Calculated properties

Calculations on formation of the NH3⁺ fragment ion via e⁻ + Au(NH3) → Au + NH3⁺ + 2e⁻ in the gas phase with CCSD(T)//ωB97X-D3(BJ) (remark: not checked against measurements) yield a thermochemical threshold energy at 0 K of 10.66 eV. Calculations on aluminum on the hafnium site adjacent to an oxygen vacancy in HfZrO4 (HZO) (space group Pc) (an ordered alloy, in its lowest form at each charge) with DD-r2SCAN (remark: not checked against measurements) yield a lowest principal value of the elastic dipole (positive if it expands the crystal) (charge -1, Fermi level at the valence band top) of -14.3 eV, a middle principal value of the elastic dipole (positive if it expands the crystal) (charge -1, Fermi level at the valence band top) of -10.8 eV and a highest principal value of the elastic dipole (positive if it expands the crystal) (charge -1, Fermi level at the valence band top) of -0.2 eV. With PBEsol (partly with r2SCAN force constants) + T-matrix and Boltzmann transport, we obtain for nickel at an interstitial site in w-aluminum nitride (charge +2, 2 unpaired electrons, no free-carrier scattering, 1e20 defects/cm³) (remark: the same calculation in r2SCAN missed its lab check on dopants that give free carriers; the defect's scattering is probably a little low; leaves out scattering by the defect's spin or reorientation) a lattice thermal conductivity at 300 K (perpendicular to c) of 141 W/(m K) and a lattice thermal conductivity at 300 K (along c) of 130 W/(m K). With rev-vdW-DF2, we obtain for the reaction CCHCHCHCH(C)O* + O* → CCHCCHCH(C)O* + OH* on Ru(10-15) (remark: this method missed its lab check; a much lower path may exist) an activation barrier from the separately adsorbed reactants of 2.02 eV. Calculations on a C atom (in C2H9N2Si; bonded to 3 H and Si; one of 2 alike) of the adsorbed product of the step O-SiMe2(NMe2)* + N2H4 → O-SiMe2(NHNH2)* + HNMe2 (earlier: SiMe2(NMe2)2 binds at O-H and loses NMe2 as HNMe2) on hydroxylated α-cristobalite SiO2(101) (single silanols, 4.9 OH/nm²) (coverage 0.61 per nm²) with PBEsol ΔSCF on r2SCAN+rVV10 geometries (remark: not checked against measurements; the product may have lower forms) yield a core-level C 1s binding-energy shift (relative to C bonded to 3 H and Si in gaseous SiMe2(NMe2)2) of 0.47 eV. With optB88-vdW//rev-vdW-DF2, we obtain for the reaction H2* → 2 H* on Mo(110) (remark: not checked against measurements) a reaction energy (each species adsorbed separately) of -0.99 eV. With DFT-HSE06, we obtain for B on Si's site in beta-Si3N4 (space group P63/m) (remark: not checked against measurements) a highest stable charge of 0.00 e and a lowest stable charge of -1 e. With DD-r2SCAN, we obtain for rhenium on the zirconium site in monoclinic zirconia (net spin 1 μB at charge -2 and 0 μB at charge -3) (remark: one charge is never the lowest (negative U); the spin is unsure; such values missed their lab check) a vertical photoionization energy (electron release from charge -3) of 1.77 eV. With DFT-r2SCAN, we obtain for Ga on In's site with added H near the interface of amorphous Al2O3 on bixbyite In2O3(001) (3.7 Å into the bixbyite In2O3 from interface 1) (remark: one site in one model; not checked against measurements) a passivation reaction energy (negative if exothermic) exchanging atoms with H2 molecules (Fermi level at mid-gap of bixbyite In2O3) of -1.21 eV. Calculations on Ge-Si bond oxidation in an aqueous medium with HO2⁻ as the oxidant (SiGe represented by a Ge(GeH3)(SiH3)(OH)-SiH3 cluster) (3 further explicit waters, etchant at 1 mol/L, multistep oxidation) with r2SCAN-D4/SMD//B3LYP-D4 (remark: this method missed its lab check) yield a Gibbs energy of the reactant complex relative to the separated reactants (25 °C) of 1.4 kJ/mol, a Gibbs energy of the first transition state relative to the separated reactants (Si-O forms, 25 °C) of 20.5 kJ/mol, a Gibbs energy of the first intermediate relative to the separated reactants (with the bond whole, 25 °C) of 2.0 kJ/mol, a Gibbs energy of the second transition state relative to the separated reactants (Ge-Si breaks, 25 °C) of 20.1 kJ/mol, a Gibbs energy of the second intermediate relative to the separated reactants (with the bond broken and nothing in its place, 25 °C) of -6.0 kJ/mol and a Gibbs energy of the third transition state relative to the separated reactants (Ge-O forms and O-O breaks, 25 °C) of 11.9 kJ/mol. With B3LYP-D4/C-PCM, we obtain for the second transition state in the aqueous cleavage of the Al-F bond of AlF2(H2O)3-F by F⁻ (3 further explicit waters, etchant at 1 mol/L, a path on which the metal first binds the new group; at this point: Al-F breaks) a Al-F distance (bond to the leaving group) of 2.756 Å and a magnitude of the imaginary frequency of 104 cm-1. Calculations on aniline adsorbed on clean (111) facet of Ir (1.02 nm² cell, gas at 10 Pa) with transition-state theory on r2SCAN+rVV10 yield a log10 of the equilibrium fractional coverage by the intact molecule, ignoring reactions (250 °C) of 0.0. With DFT-r2SCAN, we obtain for oxygen interstitial (O_i) in amorphous InGaZnO4 (at a site where it rests at charge 0 as a peroxide ion, with O bonded to Ga at 1.84 Å, In at 2.18 Å, and O bonded to Zn at 1.98 Å, Zn at 2.02 Å) (remark: a learned potential made the glass; not checked against measurements, and a related check on crystals missed; the RPA puts such levels lower in energy; one site in one model) a transition level below conduction band (0/-2) of 0.87 eV. With RPBE ΔSCF on r2SCAN+rVV10 geometries, we obtain for a C atom (bonded to H, O and C, and to Ti of the surface) of intact adsorbed benzaldehyde on bare TiN(100) surface (coverage 0.86 per nm²) (remark: not checked against measurements) a core-level C 1s binding-energy shift (relative to C bonded to H, O and C in gaseous benzaldehyde, after adding the adsorbate-free surface's work function) of -4.95 eV. With r2SCAN on r2SCAN+rVV10 geometries, we obtain for a Cl atom (in Cl3Si; bonded to Si) of reacted SiCl4 (split into Cl3Si (on Hf and O) and Cl (on Hf)) on clean monoclinic HfO2(-111) slab (coverage 0.76 per nm²) (remark: other products may be lower) a Bader charge of Cl (ground state) of -0.72 e, a Bader charge of Cl (with the core hole, counting its charge) of 0.05 e and an adsorbate's gain of Bader electrons with the core hole (which overstates the charge transfer) of 0.17. Calculations on one Bi atom on free-standing monolayer h-BN with a four-atom hole (one N and its three neighbours) whose 6 rim atoms are replaced by O (where it lands) with r2SCAN+rVV10 (remark: this method missed its lab check) yield a distance from the sheet's mid-plane of 2.72 Å.